DFT results

(100)-oriented CrB-type scandium monosilicide surface, 7.9 Å film
functional: PBE
work function: 4.0 eV

MoSeTe, two-dimensional crystal
functional: PBEsol
work function: 4.8 eV

titanium, (0001)-oriented film, about 12 Å thick, with Nb for the outermost Ti
functional: PBE
work function: 3.4 eV

AuPdSn2, (11-20)-oriented film, about 8 Å thick, with Ag for the outermost Sn
functional: r²SCAN
work function: 4.7 eV

(11-20)-oriented CoIrNiSi6 surface (P3m1), 3.9 Å film
functional: PBEsol
work function: 4.8 eV

Hf2Ta3C5 (Immm), (010) surface, 9.0 Å film
functional: PBE
work function: 3.7 eV

copper, (0001)-oriented film, about 8 Å thick, with Rh for the outermost Cu
functional: PBE
work function: 5.5 eV

tantalum diselenide, two-dimensional crystal
functional: r²SCAN
work function: 4.8 eV

(110)-oriented N3NbTi2 surface (I4/mmm), 4.3 Å film
functional: PBEsol
work function: 2.9 eV

Ti2CuAl3 (Cm), (010) surface, 3.8 Å film
functional: PBE
work function: 4.0 eV

(111)-oriented fcc cobalt surface, 12.2 Å film
functional: r²SCAN
work function: 5.1 eV
experiment: Co (fcc, Fm-3m): work function 5 eV

(110)-oriented beta-cobalt aluminide surface, 6.0 Å film
functional: PBE
work function: 4.8 eV